| Formula | Space group | System | Method | Remark | Result | lab value |
|---|---|---|---|---|---|---|
| MoTe4Br | P-1 | two-dimensional structure, 1 layer | r2SCAN+rVV10 | - | hole effective mass (harmonic mean over directions) 0.656 m_0 | - |
| AgCl (silver(I) chloride) | Immm | neutral interstitial Ag, under +3% of biaxial strain in the (110) plane, 32-atom cell | DFT-PBE | - | theoretical maximum bandgap in the neighbourhood of the Fermi energy 0.517 eV; theoretical ε(lowest unoccupied) − ε(highest occupied) 0.000 eV | undoped AgCl (Fm-3m): band gap = 3.2 eV (298 K) |
| chalcopyrite copper gallium disulfide | - | substitutional Pb on the Cu site, 1 in 8 | r2SCAN+rVV10 | - | substitution energy 3.0 eV | - |
| Ga8Se5S3 | Cm | sheet, 1 layer | PBE+D3(BJ) | doubtful | valence band maximum below the vacuum level 6.0 eV | - |
| CaMgO4 | P21/c | (001) surface, 5.2 Å film | DFT-PBEsol | - | mean distance to the closest neighbouring atom 1.722 Å; slab thickness between the outermost nuclei 3.453 Å; shortest nearest-neighbor distance 1.499 Å | - |
| TaMoGe2Si2 | - | (100) film, about 8 Å thick (on the ordered crystal's own axes), with C for the outermost Ge | SCAN | - | work function 4.6 eV | - |
| InGaSc3AlN6 | Cm | - | LAK | doubtful: it includes the strain energy of another functional's geometry | formation energy -1.3 eV/atom | - |
| ilmenite sodium bismuthate(V) | R-3 | (11-20) surface plane, 5.6 Å film | DFT-PBEsol | - | E_surf 0.7 J/m² | - |
| W2Mo (010) | Fmmm | 9.0 Å film | DFT-PBE | - | average DOS within approximately ±0.2 eV of the Fermi level 0.862 states/eV per atom | - |
| TaMoSSe3 | P3m1 | neutral Se-on-S antisite, 24-atom cell | PBE+D3(BJ) | - | average DOS within approximately ±0.4 eV of the Fermi level 0.359 states/eV per atom | - |
| Al3InSb4 | P-43m | neutral interstitial H atom, 32-atom cell | DFT-PBEsol | doubtful | net spin magnetization integrated over the cell 0.025 μB; maximum local spin moment 0.002 μB | - |
| Ti2NO | R-3m | (11-20) surface, 9.0 Å film | DFT-PBEsol | - | E_surf 2.6 J/m² | - |